Simulation summary

Formula	Case	Theory	Remark	Result
monoclinic HfO₂	Ti-Si pair (Ti_Hf–Si_Hf), charge +1, spin 1/2, about C1 symmetry, nucleus: O with 3 Hf at 2.07 to 2.18 Å and 1 O at 2.16 Å, 2.16 Å from the atom with the most spin	PBEsol on HSE06 geometries	a lower, rearranged state exists	a_iso(¹⁷O) -50.4 MHz; uniaxial hyperfine constant b of the oxygen-17 nucleus (A∥ = a + 2b) -68.2 MHz; C_Q(¹⁷O) -5.76 MHz; N↑ − N↓ in the atom's Voronoi cell 0.431 electrons
a-InGaZnO (In:Ga:Zn = 5:1:6)	O atom (bonded to 2 In and 2 Zn; 3.69 Å from the defect) at an O vacancy with one H 2.5 Å away (charge -1; as H on metal; the missing O was bonded to 3 In; the metals nearest to the vacant site are In at 1.9 Å, In at 2.2 Å, In at 2.4 Å, In at 2.5 Å and Ga at 3.6 Å)	HSE06 on r²SCAN geometries	such values missed their lab check; a learned potential made the glass; it may ionize in a larger cell; metals trap two of the electrons, and in HSE06 such forms are almost never as stable as charge +1; includes a lasting rearrangement of the glass	¹⁷O quadrupole coupling C_Q (eQV_zz/h) -2.39 MHz